| Crystal | System | Functional | Remark | Elastic constant C11 [GPa] | Elastic constant C22 [GPa] | Elastic constant C33 [GPa] | Elastic constant C23 [GPa] | Elastic constant C13 [GPa] | Elastic constant C12 [GPa] |
|---|---|---|---|---|---|---|---|---|---|
| Hf$_{0.5}$Zr$_{0.5}$O$_2$ in the polar orthorhombic Pca2_1 structure with Gd replacing 6.25% and Si replacing 3.12% of the cations, charge-balanced by vacancies on 1.56% of the O sites | stress-free, one quasi-random Zr15Hf14Gd2SiO63 cell, single domain, axis 1 the long one and 3 along the polarization as counted from fluorite | HSE06 | not checked against measurements | 314 | 372 | 382 | 123 | 102 | 119 |
| polar orthorhombic Hf$_{0.5}$Zr$_{0.5}$O$_2$ (space group Pca2_1) with 6.25% of the cations replaced by Y and 3.12% of the anions replaced by Cl | stress-free, one quasi-random Hf15Zr15Y2O62Cl2 cell, single domain, axis 1 the long one and 3 along the polarization as counted from fluorite | r²SCAN | not checked against measurements | 340 | 361 | 358 | 117 | 93 | 128 |